Within transition-state theory on r2SCAN+rVV10, the reaction N-H* + Ru(cymene)(chd) → N-Ru(cymene)(chd·H)* (Ru(cymene)(chd) = (1,3-cyclohexadiene)(p-cymene)ruthenium) on amorphous Si3N4, surface groups: 4.3 NH2/nm² + 4.3 NH/nm² (1.16 nm² cell, gas at 10 Pa) (remark: this method missed its lab check on sticking probabilities; a lower path may exist; crowded by its periodic images; its edge-sharing tetrahedra may be unusually reactive; one patch of a glass that a learned potential made; the product can fall back, so it assumes a further step that takes 1 s; the slab has a lower form) is found to have a log10 of the site-normalised net rate (s⁻¹) at 150 °C, parallel reactions not considered of -13.4, a log10 of the site-normalised net rate (s⁻¹) at 250 °C, parallel reactions not considered of -13.7, a log10 of the site-normalised net rate (s⁻¹) at 350 °C, parallel reactions not considered of -13.9 and a log10 of the site-normalised net rate (s⁻¹) at 450 °C, parallel reactions not considered of -14.0.
The reaction O-[C4H12NSi]* + HfCp2Me2 → O-Hf(C5H5)2Me* + [C4H12NSi]Me (HfCp2Me2 = bis(cyclopentadienyl)dimethylhafnium) at a full inhibitor layer of bis(dimethylamino)dimethylsilane (bound by SiMe2(NMe2)2 + H* → SiC4H12N* + C2H7N; 2.1 per nm²), less one molecule per cell, on a-SiO2 (4.1 OH/nm²) (1.45 nm² cell, gas at 10 Pa) was studied in transition-state theory on rev-vdW-DF2//r2SCAN+rVV10 (remark: not checked against measurements; a higher saddle may lie on the way; from a constrained structure, not a true saddle; one patch of a glass that a learned potential made; the reference layer relaxed to a lower form; the slab has a lower form; with estimated vibrations), where its log10 of the site-normalised net rate (s⁻¹) at 150 °C, parallel reactions not considered equals -29.1, its log10 of the site-normalised net rate (s⁻¹) at 250 °C, parallel reactions not considered equals -23.8 and its log10 of the site-normalised net rate (s⁻¹) at 350 °C, parallel reactions not considered equals -20.2.
The reaction MoCl5 → MoCl4* + Cl* at a full inhibitor layer of (dimethylamino)trimethylsilane (bound by SiMe3(NMe2) → SiC4H12N* + CH3*; 0.9 per nm²) on clean amorphous Al2O3 (1.11 nm² cell, gas at 10 Pa) was studied in transition-state theory on r2SCAN+rVV10 (remark: not checked against measurements; an unconfirmed saddle; one patch of a glass that a learned potential made; the product can fall back, so it assumes a further step that takes 1 s; with estimated vibrations), where its log10 of the site-normalised net rate (s⁻¹) at 250 °C, parallel reactions not considered equals 0.4, its log10 of the site-normalised net rate (s⁻¹) at 400 °C, parallel reactions not considered equals -2.8 and its log10 of the site-normalised net rate (s⁻¹) at 550 °C, parallel reactions not considered equals -4.9.
Within transition-state theory on optB88-vdW//r2SCAN+rVV10, the reaction C2H5* + H2 → C2H6 + H* at a full inhibitor layer of iodoethane (bound by EtI → C2H5* + I*; 2.7 per nm²) on bare copper(111) (1.48 nm² cell, gas at 10 Pa) (remark: r2SCAN+rVV10 missed its lab check on layers' densities and losses) is found to have a log10 of the site-normalised net rate (s⁻¹) at 150 °C, parallel reactions not considered of -5.8, a log10 of the site-normalised net rate (s⁻¹) at 250 °C, parallel reactions not considered of -4.1, a log10 of the site-normalised net rate (s⁻¹) at 350 °C, parallel reactions not considered of -2.9 and a log10 of the site-normalised net rate (s⁻¹) at 450 °C, parallel reactions not considered of -2.1.
The reaction [C2H5O]* + Hf(NEtMe)4 → NEtMe* + [C2H5O]Hf(NEtMe)3 (Hf(NEtMe)4 = tetrakis(ethylmethylamido)hafnium) at a full inhibitor layer of ethanol (bound by EtOH → C2H5O* + ½ H2; 6.7 per nm²), less one molecule per cell, on bare tungsten(110) (1.48 nm² cell, gas at 10 Pa) was studied in transition-state theory on rev-vdW-DF2//r2SCAN+rVV10 (remark: not checked against measurements; an inhibitor lifts off the surface, over an unknown barrier; from a constrained structure, not a true saddle; the final products' energy is unknown; the reference layer relaxed to a lower form; with estimated vibrations), where its log10 of the site-normalised net rate (s⁻¹) at 150 °C, parallel reactions not considered equals -39.5, its log10 of the site-normalised net rate (s⁻¹) at 250 °C, parallel reactions not considered equals -33.3 and its log10 of the site-normalised net rate (s⁻¹) at 350 °C, parallel reactions not considered equals -29.1.
The reaction [C6H6N]* + MoO2Cl2 → Cl* + [C6H6N]MoO2Cl at a full inhibitor layer of aniline (bound by aniline + OH* → C6H6N* + H2O; 4.2 per nm²), less one molecule per cell, on amorphous HfO2 with 6.7 OH per nm² (1.19 nm² cell, gas at 10 Pa) was studied in transition-state theory on HSE06-D3(BJ)//r2SCAN+rVV10 (remark: not checked against measurements; from a constrained structure, not a true saddle; in the adsorbed product the ligand only bridges to the surface; one patch of a glass that a learned potential made; the constraint may raise the top; with estimated vibrations), where its log10 of the site-normalised net rate (s⁻¹) at 250 °C, parallel reactions not considered equals -1.0, its log10 of the site-normalised net rate (s⁻¹) at 400 °C, parallel reactions not considered equals -1.0 and its log10 of the site-normalised net rate (s⁻¹) at 550 °C, parallel reactions not considered equals -1.0.
Within transition-state theory on r2SCAN+rVV10, the reaction [C4H9N]H* + HfCp(NMe2)3 → [C4H9N]Hf(C5H5)(NMe2)2* + HNMe2 (HfCp(NMe2)3 = (cyclopentadienyl)tris(dimethylamido)hafnium) at a full inhibitor layer of butylamine (bound by BuNH2 → C4H10N* + ½ H2; 2.5 per nm²) on bare Ru(0001) (1.57 nm² cell, gas at 10 Pa) (remark: not checked against measurements; an unconfirmed saddle; the separated products may be too high; with estimated vibrations) is found to have a log10 of the site-normalised net rate (s⁻¹) at 150 °C, parallel reactions not considered of -11.4, a log10 of the site-normalised net rate (s⁻¹) at 250 °C, parallel reactions not considered of -10.6 and a log10 of the site-normalised net rate (s⁻¹) at 350 °C, parallel reactions not considered of -10.0.